Calculated properties

Q: What does r²SCAN give for LaRu$_2$SiN [Cmcm]?
A: The density is 8.13 g/cm³, the energy above competing phases is 144 meV/atom, the cohesive energy is 6.03 eV/atom and the states at Fermi level is 0.42 per eV per atom.

Task: estimate the r2SCAN+rVV10 result for Ca4PBr5 [C2/m].
Answer: density 3.28 g/cm³, energy above competing phases 3 meV/atom and cohesive energy 4.11 eV/atom

Task: estimate the r²SCAN result for SmRu$_2$P$_2$ [I4/mmm].
Answer: density 8.61 g/cm³, energy above competing phases -43 meV/atom and states at Fermi level 0.41 per eV per atom

Q: What does LDA give for YScPd$_2$ [Fm$\bar{3}$m]?
A: The density is 7.77 g/cm³, the energy above competing phases is 50 meV/atom and the states at Fermi level is 0.66 per eV per atom.

Task: estimate the r2SCAN+rVV10 result for Mg$_2$Sc$_2$SbN$_5$ [P$\bar{1}$].
Answer: density 5.03 g/cm³, energy above competing phases 46 meV/atom and cohesive energy 5.10 eV/atom

Task: estimate the r2SCAN+rVV10 result for Pt6InAl [P4/mmm].
Answer: density 17.82 g/cm³, energy above competing phases 8 meV/atom, cohesive energy 5.96 eV/atom and states at Fermi level 0.75 per eV per atom

Q: What does r2SCANh give for RbZn$_7$Sc$_{15}$HfO$_{32}$ [Cm]?
A: The density is 4.62 g/cm³ and the energy above competing phases is 70 meV/atom.

Task: estimate the r2SCAN+rVV10 result for LiBaMgAlSiN$_4$ [P4$_2$].
Answer: density 4.29 g/cm³, energy above competing phases 139 meV/atom and cohesive energy 4.87 eV/atom

Task: estimate the r²SCAN result for KCa3Dy2Ru6Si6 [P4mm].
Answer: density 5.33 g/cm³, energy above competing phases 36 meV/atom and states at Fermi level 0.55 per eV per atom

Task: estimate the r²SCAN result for FeIr3 [P63/mmc].
Answer: density 19.10 g/cm³, energy above competing phases 37 meV/atom, cohesive energy 6.56 eV/atom and states at Fermi level 0.82 per eV per atom
Experimentally, FeIr3 (chengdeite, Pm-3m) has a density of 19.3 g/cm³ (X-ray density).

Q: What does r2SCAN+rVV10 give for LiRhZnSn [F$\bar{4}$3m]?
A: The density is 8.15 g/cm³, the energy above competing phases is 14 meV/atom, the cohesive energy is 3.61 eV/atom and the states at Fermi level is 0.34 per eV per atom.

Task: estimate the r²SCAN result for ZrAuGa [F-43m].
Answer: density 9.67 g/cm³ and cohesive energy 4.63 eV/atom

Q: What does r²SCAN give for HeCaSc$_4$Ru$_6$As$_6$ [R3m] (spin polarisation off)?
A: The density is 7.24 g/cm³, the cohesive energy is 4.70 eV/atom and the states at Fermi level is 0.563 per eV per atom.

Task: estimate the r²SCAN result for Ta$_3$C$_2$ [R$\bar{3}$c].
Answer: density 14.73 g/cm³, energy above competing phases 61 meV/atom, cohesive energy 8.42 eV/atom and states at Fermi level 0.50 per eV per atom

Task: estimate the r²SCAN result for PbZnO$_2$ [P3$_1$21].
Answer: density 7.89 g/cm³, energy above competing phases 166 meV/atom and cohesive energy 3.77 eV/atom

Q: What does r2SCAN+rVV10 give for CsTh2Ga5 [R-3m]?
A: The density is 7.18 g/cm³, the energy above competing phases is 34 meV/atom, the cohesive energy is 4.16 eV/atom and the states at Fermi level is 0.28 per eV per atom.

Q: What does r2SCAN+rVV10 give for Tl$_8$Al$_4$Si$_2$Te$_3$Se$_{11}$ [P1]?
A: The density is 6.01 g/cm³, the energy above competing phases is 53 meV/atom and the cohesive energy is 3.50 eV/atom.

Task: estimate the r²SCAN result for Nb4MoO13 [Pm].
Answer: density 4.43 g/cm³ and cohesive energy 6.49 eV/atom

Q: What does r²SCAN give for Sn$_2$NbVB$_4$O$_6$N$_4$ [P312]?
A: The density is 3.51 g/cm³, the energy above competing phases is 30 meV/atom and the cohesive energy is 6.20 eV/atom.

Q: What does PBE0 give for Ba$_{23}$Sr$_6$CuO$_{30}$ [P1]?
A: The density is 5.79 g/cm³.

Q: What does r²SCAN give for MgRu$_{30}$Zn$_4$Si [C2/m]?
A: The density is 11.35 g/cm³, the energy above competing phases is 51 meV/atom, the cohesive energy is 5.61 eV/atom and the states at Fermi level is 0.72 per eV per atom.

Q: What does r2SCAN+rVV10 give for Na2PtAs2 [Cmcm]?
A: The density is 6.04 g/cm³, the energy above competing phases is 244 meV/atom, the cohesive energy is 3.28 eV/atom and the states at Fermi level is 0.42 per eV per atom.

Q: What does r²SCAN give for Rh [Fm-3m]?
A: The density is 12.45 g/cm³, the energy above competing phases is 1 meV/atom, the cohesive energy is 5.42 eV/atom and the states at Fermi level is 1.24 per eV per atom.
As measured, it has a density of 12.44 g/cm³ (298 K) and a cohesive energy of 5.77 eV per atom (heat of sublimation).

Q: What does r2SCAN+rVV10 give for KSr$_4$Ti$_2$Ta$_6$Ru$_{16}$Sn$_8$ [I4mm]?
A: The density is 9.18 g/cm³, the energy above competing phases is 37 meV/atom, the cohesive energy is 5.99 eV/atom and the states at Fermi level is 0.24 per eV per atom.

Task: estimate the r²SCAN result for Zr$_8$N$_9$ [P$\bar{3}$m1].
Answer: density 6.76 g/cm³, cohesive energy 6.99 eV/atom and states at Fermi level 0.226 per eV per atom

Q: What does rev-vdW-DF2 give for Bi$_2$Se$_2$S [R$\bar{3}$m]?
A: The density is 7.20 g/cm³ and the energy above competing phases is -6 meV/atom.

Task: estimate the r²SCAN result for CuReO$_4$ (copper(I) perrhenate) [I$\bar{4}$].
Answer: density 3.81 g/cm³, energy above competing phases 37 meV/atom and cohesive energy 5.20 eV/atom
Experimentally, CuReO4 (phase not stated) has a density of 5.7 g/cm³.

Task: estimate the r²SCAN result for Ce$_5$Sn$_4$ [P6$_3$/mcm].
Answer: density 7.23 g/cm³, energy above competing phases 55 meV/atom, cohesive energy 4.41 eV/atom and states at Fermi level 1.40 per eV per atom

Task: estimate the r2SCAN+U+rVV10 result for Tl$_3$Ni$_2$F$_7$ [Cmmm].
Answer: density 8.02 g/cm³ and energy above competing phases 7 meV/atom

Task: estimate the r²SCAN result for CaCu$_2$O$_4$ [Ibam].
Answer: density 4.44 g/cm³, energy above competing phases 66 meV/atom and cohesive energy 4.47 eV/atom

Task: estimate the r²SCAN result for Ba6Au2Sc2HfO10 [I4/mmm].
Answer: density 6.79 g/cm³ and cohesive energy 5.84 eV/atom

Task: estimate the r²SCAN result for SrEr$_3$Ir$_7$Si$_7$ [P4/nmm].
Answer: density 11.23 g/cm³ and states at Fermi level 0.335 per eV per atom